{"compound": "triclinic Al2Os2Ru3FeMgSi7", "space_group": "P-1, #2", "method": "r²SCAN+rVV10", "mass density [g/cm³]": 7.70, "energy relative to the most stable decomposition products [meV atom⁻¹]": 18, "E_coh per atom [eV per atom]": 5.86}
{"compound": "monoclinic Ga5La3Cs2Si4", "space_group": "C2/m, #12", "method": "r²SCAN+rVV10", "mass density [g/cm³]": 4.21, "energy relative to the most stable decomposition products [meV atom⁻¹]": 96, "E_coh per atom [eV per atom]": 3.99, "density of states at the Fermi level [per eV per atom]": 0.33}
{"compound": "orthorhombic NiFe2Ti2Si", "space_group": "Cmcm, #63", "method": "r²SCAN", "mass density [g/cm³]": 6.39, "E_coh per atom [eV per atom]": 5.15, "density of states at the Fermi level [per eV per atom]": 0.785}
{"compound": "Na2Li2Sr2CaSi2N6", "space_group": "Cm", "method": "r²SCAN", "mass density [g/cm³]": 3.46, "energy relative to the most stable decomposition products [meV atom⁻¹]": 78, "E_coh per atom [eV per atom]": 4.19}
{"compound": "cubic SrN2O6", "space_group": "Pa-3, #205", "method": "r²SCAN", "mass density [g/cm³]": 3.00, "energy relative to the most stable decomposition products [meV atom⁻¹]": -355, "E_coh per atom [eV per atom]": 4.33, "experiment": "density = 2.99 g/cm³ (288 to 298 K)"}
{"compound": "trigonal SrSi2O2", "space_group": "P-3m1, #164", "method": "r²SCAN", "mass density [g/cm³]": 3.42, "energy relative to the most stable decomposition products [meV atom⁻¹]": 196, "E_coh per atom [eV per atom]": 5.47, "density of states at the Fermi level [per eV per atom]": 0.03}
{"compound": "orthorhombic ZrO2", "space_group": "Pnma, #62", "method": "r²SCAN", "mass density [g/cm³]": 4.74, "energy relative to the most stable decomposition products [meV atom⁻¹]": 144, "E_coh per atom [eV per atom]": 7.39, "experiment": "ZrO2 (phase not stated): density = 6.1 g/cm³ (ceramic, approximate value), cohesive energy = 7.7 eV per atom (heat of atomization, solid oxide)"}
{"compound": "tetragonal SnTeO4F2", "space_group": "P-421m, #113", "system": "no spin", "method": "r²SCAN+rVV10", "mass density [g/cm³]": 5.88, "E_coh per atom [eV per atom]": 4.06}
{"compound": "orthorhombic LuCs3As2", "space_group": "Ibam, #72", "method": "r²SCAN", "mass density [g/cm³]": 4.71, "energy relative to the most stable decomposition products [meV atom⁻¹]": -20, "E_coh per atom [eV per atom]": 2.88}
{"compound": "CsNdIr4Si4", "space_group": "P4/mmm", "method": "r²SCAN", "mass density [g/cm³]": 9.25, "energy relative to the most stable decomposition products [meV atom⁻¹]": 49, "density of states at the Fermi level [per eV per atom]": 0.40}
{"compound": "monoclinic Pt42Ni5Ca", "space_group": "C2/m, #12", "method": "r²SCAN", "mass density [g/cm³]": 19.56, "energy relative to the most stable decomposition products [meV atom⁻¹]": 27, "E_coh per atom [eV per atom]": 5.59, "density of states at the Fermi level [per eV per atom]": 1.18}
{"compound": "tetragonal AuPd2Er5", "space_group": "P4/ncc, #130", "method": "r²SCAN", "mass density [g/cm³]": 10.84, "energy relative to the most stable decomposition products [meV atom⁻¹]": 29, "density of states at the Fermi level [per eV per atom]": 0.77}
{"compound": "hexagonal Te2Se", "space_group": "P63mc, #186", "method": "r²SCAN+rVV10", "mass density [g/cm³]": 6.07, "energy relative to the most stable decomposition products [meV atom⁻¹]": 56, "E_coh per atom [eV per atom]": 2.53}
{"compound": "Ta3C2", "space_group": "P63/mmc", "method": "r²SCAN", "mass density [g/cm³]": 14.78, "energy relative to the most stable decomposition products [meV atom⁻¹]": 59, "E_coh per atom [eV per atom]": 8.47, "density of states at the Fermi level [per eV per atom]": 0.47}
{"compound": "orthorhombic MnSb2O4", "space_group": "Pbcn, #60", "method": "r²SCAN+U", "mass density [g/cm³]": 5.22, "experiment": "MnSb2O4 (Pb3O4 type, P42/mbc): density = 5.31 g/cm³ (X-ray density)"}
{"compound": "tetragonal AuZnAgSiS4", "space_group": "I-4, #82", "method": "r²SCAN+rVV10", "mass density [g/cm³]": 5.39, "energy relative to the most stable decomposition products [meV atom⁻¹]": 69, "E_coh per atom [eV per atom]": 3.73}
{"compound": "orthorhombic Nb2N3", "space_group": "Fddd, #70", "method": "r²SCAN", "mass density [g/cm³]": 6.23, "energy relative to the most stable decomposition products [meV atom⁻¹]": 111, "E_coh per atom [eV per atom]": 6.48, "density of states at the Fermi level [per eV per atom]": 0.30}
{"compound": "monoclinic WTa3SnBi3O16", "space_group": "C2, #5", "method": "r²SCAN", "mass density [g/cm³]": 8.64, "energy relative to the most stable decomposition products [meV atom⁻¹]": 12, "E_coh per atom [eV per atom]": 5.97}
{"compound": "tetragonal Al14Pd32Ta3Zr9", "space_group": "P4mm, #99", "method": "r²SCAN", "mass density [g/cm³]": 9.27, "energy relative to the most stable decomposition products [meV atom⁻¹]": 42, "E_coh per atom [eV per atom]": 5.22, "density of states at the Fermi level [per eV per atom]": 0.40}
{"compound": "HgMo4S8", "space_group": "Cmc21", "method": "r²SCAN", "mass density [g/cm³]": 4.23, "energy relative to the most stable decomposition products [meV atom⁻¹]": 25, "E_coh per atom [eV per atom]": 4.46}
{"compound": "orthorhombic NiMo2B4", "space_group": "Immm, #71", "method": "r²SCAN", "mass density [g/cm³]": 7.51, "energy relative to the most stable decomposition products [meV atom⁻¹]": 257, "E_coh per atom [eV per atom]": 5.98, "density of states at the Fermi level [per eV per atom]": 0.47}
{"compound": "monoclinic MoVLiO6", "space_group": "P2/m, #10", "method": "r²SCAN", "mass density [g/cm³]": 3.95, "energy relative to the most stable decomposition products [meV atom⁻¹]": 21, "E_coh per atom [eV per atom]": 5.50}
{"compound": "monoclinic Hf25CsC20Sb10", "space_group": "C2/m, #12", "method": "r²SCAN+rVV10", "mass density [g/cm³]": 9.75, "energy relative to the most stable decomposition products [meV atom⁻¹]": 4, "E_coh per atom [eV per atom]": 7.21, "density of states at the Fermi level [per eV per atom]": 0.16}
{"compound": "triclinic CoRb2Si3O9", "space_group": "P-1, #2", "method": "r²SCAN+U", "mass density [g/cm³]": 3.93}
{"compound": "triclinic LiSr5Ag5MnAs6O24", "space_group": "P1, #1", "method": "r²SCAN", "mass density [g/cm³]": 5.11, "energy relative to the most stable decomposition products [meV atom⁻¹]": 59, "E_coh per atom [eV per atom]": 4.52}
{"compound": "orthorhombic ZrCuKS3", "space_group": "Cmcm, #63", "method": "r²SCAN+rVV10", "mass density [g/cm³]": 3.80, "E_coh per atom [eV per atom]": 4.88}
{"compound": "cubic As4S3", "space_group": "P213, #198", "method": "r²SCAN+rVV10", "mass density [g/cm³]": 3.47, "energy relative to the most stable decomposition products [meV atom⁻¹]": 31, "E_coh per atom [eV per atom]": 3.18, "experiment": "As4S3 (dimorphite (II), Pnma): density = 3.58 g/cm³ (natural mineral)"}
{"compound": "MgVP4O12", "space_group": "C2/c", "method": "r²SCAN+U", "mass density [g/cm³]": 2.99, "energy relative to the most stable decomposition products [meV atom⁻¹]": 8}
{"compound": "rhombohedral ordered Ta0.8Nb0.2Re", "space_group": "R-3m, #166", "method": "r²SCAN", "mass density [g/cm³]": 17.92, "energy relative to the most stable decomposition products [meV atom⁻¹]": 0, "E_coh per atom [eV per atom]": 8.07, "density of states at the Fermi level [per eV per atom]": 0.22}
{"compound": "orthorhombic AlGaMgO4", "space_group": "Imma, #74", "method": "r²SCAN", "mass density [g/cm³]": 4.43, "energy relative to the most stable decomposition products [meV atom⁻¹]": 34, "E_coh per atom [eV per atom]": 5.59}
{"compound": "GeSi16Se15S16", "space_group": "P1", "method": "vdW-DF3-opt2", "mass density [g/cm³]": 3.15}
{"compound": "Fe2In2O7", "space_group": "Fd-3m", "method": "r²SCAN", "mass density [g/cm³]": 6.70, "energy relative to the most stable decomposition products [meV atom⁻¹]": 16, "E_coh per atom [eV per atom]": 4.69}